Calculated properties

* tetragonal TiAl(101)/rhombohedral ZnGeO3(0001): r²SCAN+rVV10 shortest distance across the interface 2.25 Å, potential step due to the interface dipole 0.75 eV
* Ga0.1875Al0.8125As/Ga0.8125Al0.1875As heterojunction on GaAs(001): HSE06 + spin-orbit coupling ΔE_c (Ga0.8125Al0.1875As relative to Ga0.1875Al0.8125As) -0.066 eV, ΔE_v (Ga0.1875Al0.8125As relative to Ga0.8125Al0.1875As) -0.367 eV, calculated band gap of Ga0.1875Al0.8125As 1.967 eV, calculated band gap of Ga0.8125Al0.1875As 1.534 eV
* hcp Lu(0001)/CaCu5-type ThIr5(0001): r²SCAN+rVV10 W_sep 5.98 J m⁻², shortest distance across the interface 2.60 Å, contact potential across the interface -1.79 eV
* Hf0.7Be0.3O1.7 gate dielectric on 4H-SiC: r²SCAN with hybrid band edges (remark: a learned potential made the glass) valence band offset (VBO, barrier for holes) 2.091 eV
* orthorhombic NiSi(001)/rhombohedral Al2O3(01-12) Schottky contact: r²SCAN+rVV10 with HSE06 band edges (remark: this method failed a lab check: a barrier's change between two metals on one substrate) electron Schottky barrier 3.81 eV, hole Schottky barrier 4.39 eV
* HfO2 with a largely disordered Zn3Hf metal gate, with 2 interfacial O atoms per nm²: r2SCAN (remark: a learned potential made the glass) workfunction of the detached gate metal 4.485 eV, ideal work of separation with unrelaxed surfaces 3.063 J m⁻²
* SiO2 with a Hf3Sb metal gate: r²SCAN with HSE06 band edges (remark: a learned potential made the glass; doubtful) hole Schottky barrier 5.213 eV
* Sc0.6Si0.4O1.7 gate dielectric on GaN: r2SCAN (remark: a learned potential made the glass) density of the insulating layer 2.991 g/cm^3, insulator's high-frequency relative permittivity ε_∞ 3.143